Calculated properties

formula; symmetry; system; method; remark; result
Hf₅Zr₂N₂; C2/m; (010) facet, 4.4 Å thick film; DFT (PBEsol); -; electronic density of states near the Fermi level (within about 0.2 eV) 0.617 states/eV per atom
IrNi5; Amm2; (010) surface, 7.6 Å film; DFT (r2SCAN); -; "electronic density of states near the Fermi level (within about 0.2 eV) 0.987 states/eV per atom; spin polarisation near the Fermi level -63.18 %; maximum local spin moment 1.004 Bohr magnetons"
PtCu₃; P6₃/mmc; (0001) facet, 10.6 Å thick film; DFT (r2SCAN); doubtful; electronic density of states near the Fermi level (within about 0.2 eV) 0.395 states/eV per atom
Y₂Pt₂Sn; P4/mbm; (100) facet, 3.8 Å thick film; N12; doubtful; electronic density of states near the Fermi level (within about 0.2 eV) 0.599 states/eV per atom